gas-phase reaction Al(CH3CH(CH3)O)(CH3)2 + Si(OH)2(OSiH3)2 → Al(OSi(OH)(OSiH3)2)(CH3CH(CH3)O)(CH3) + CH4, second reactant: a molecular model of a geminal silanol; surface modeled: silica by ωB97X-D3(BJ) (remark: the new group bends back onto the metal, which a surface may not allow) -> reaction entropy at 298 K and 1 bar -94.8 J/(mol K), zero-point contribution to the reaction enthalpy 4.9 kJ/mol
addition reaction MoO₂Cl₂ + HF → MoO(OH)Cl₂F in the gas phase by ωB97X-D3(BJ) -> reaction entropy at 298 K and 1 bar -134.8 J/(mol K), zero-point contribution to the reaction enthalpy 8.6 kJ/mol
protonolysis reaction WBr₅ + (CH₃)₃CNH₂ → W((CH₃)₃CNH)Br₄ + HBr in the gas phase by ωB97X-D3(BJ) -> reaction entropy at 298 K and 1 bar -25.7 J/(mol K), zero-point contribution to the reaction enthalpy -13.1 kJ/mol
the gas-phase protolysis Ta(NH2)Br4 + NH3 → Ta(NH2)2Br3 + HBr by ωB97X-D3(BJ) -> reaction entropy at 298 K and 1 bar 3.3 J/(mol K), zero-point contribution to the reaction enthalpy -10.5 kJ/mol
gas-phase reaction Mg(NEtMe)2 + H2O → Mg(NEtMe)(OH) + HNEtMe by PBE0-D3(BJ) (remark: not checked against measurements) -> reaction entropy at 298 K and 1 bar 48 J/(mol K)
ligand-exchange reaction (COD)Pt(CH₃)₂ + BCl₃ → (COD)Pt(CH₃)Cl + BCl₂CH₃ in the gas phase, cod: 1,5-cyclooctadiene by ωB97X-D3(BJ) -> reaction entropy at 298 K and 1 bar 18.7 J/(mol K), zero-point contribution to the reaction enthalpy 2.3 kJ/mol
the gas-phase ligand exchange ZrCl4 + In(CH3)3 → Zr(CH3)Cl3 + In(CH3)2Cl by ωB97X-D3(BJ) -> reaction entropy at 298 K and 1 bar 8.9 J/(mol K), zero-point contribution to the reaction enthalpy -0.6 kJ/mol
gas-phase oxidative addition Rh(EtCp) + HI → RhH(EtCp)I by ωB97X-D3(BJ) -> reaction entropy at 298 K and 1 bar -163.5 J/(mol K), zero-point contribution to the reaction enthalpy 12.7 kJ/mol
homogeneous gas reaction W(CH₃)₆ + O → W(CH₂)(CH₃)₅ + OH (abstraction by O) by ωB97X-D3(BJ) (remark: a species has a lower, rearranged form) -> reaction entropy at 298 K and 1 bar 47.3 J/(mol K), zero-point contribution to the reaction enthalpy -15.7 kJ/mol
vapor-phase oxidative addition (OA) step IrH(CO)₃ + CH₄ → IrH₂(CH₃)(CO)₃ by ωB97X-D3(BJ) -> reaction entropy at 298 K and 1 bar -141.3 J/(mol K), zero-point contribution to the reaction enthalpy 6.6 kJ/mol
gas-phase reaction Hf(CH3O)(MeCp)2(CH3) + cyclo[OSiH2OSiH2] → Hf(OSiH2OSiH2(cyclo[C(CH3)CHCHCHCH]))(CH3O)(MeCp)(CH3), second reactant: a molecular model of a siloxane ring of two Si; surface modeled: silica by ωB97X-D3(BJ) -> reaction entropy at 298 K and 1 bar -137.7 J/(mol K), zero-point contribution to the reaction enthalpy -1.4 kJ/mol
the gas-phase silylation Ga(CH3)3 + SiH2Cl2 → Ga(SiHCl2)(CH3)2 + CH4 by ωB97X-D3(BJ) -> reaction entropy at 298 K and 1 bar -8.4 J/(mol K)
vapor-phase SiCl₂ insertion into a bond of CuI producing Cu(SiCl₂I) by ωB97X-D3(BJ) -> reaction entropy at 298 K and 1 bar -149.7 J/(mol K), zero-point contribution to the reaction enthalpy 5.2 kJ/mol
gas-phase protolysis MoHCp(CO)3 + N2H4 → MoH(NH2NH)(CO)3 + CpH by ωB97X-D3(BJ) -> reaction entropy at 298 K and 1 bar 18.2 J/(mol K), zero-point contribution to the reaction enthalpy -5.7 kJ/mol
gas-phase protolysis WH(NH2)Cp2 + NH3 → W(NH2)2Cp2 + H2 by ωB97X-D3(BJ) -> reaction entropy at 298 K and 1 bar -44.4 J/(mol K), zero-point contribution to the reaction enthalpy -15.1 kJ/mol
the gas-phase ligand exchange SiF4 + SiH2Cl2 → SiHF3 + SiHCl2F by ωB97X-D3(BJ) -> reaction entropy at 298 K and 1 bar 18.8 J/(mol K), zero-point contribution to the reaction enthalpy 0.5 kJ/mol
gas-phase oxidative addition of SiH₂Cl₂ to Ir(Me-amd)(CO) to give IrH(Me-amd)(SiHCl₂)(CO), Me-amd: N,N'-dimethylacetamidinate by ωB97X-D3(BJ) -> reaction entropy at 298 K and 1 bar -186.4 J/(mol K), zero-point contribution to the reaction enthalpy 5.4 kJ/mol
gas-phase abstraction Ir(cod)Cp + H → Ir(cyclo[CH2CH2CHCHCH2CHCHCH])Cp + H2, cod: 1,5-cyclooctadiene by ωB97X-D3(BJ) -> reaction entropy at 298 K and 1 bar 28.2 J/(mol K), zero-point contribution to the reaction enthalpy -11.7 kJ/mol
protonolysis reaction IrCl(CO)₃ + (CH₃)₃CNH₂ → Ir((CH₃)₃CNH)(CO)₃ + HCl in the gas phase by ωB97X-D3(BJ) -> reaction entropy at 298 K and 1 bar -32.6 J/(mol K), zero-point contribution to the reaction enthalpy -11.0 kJ/mol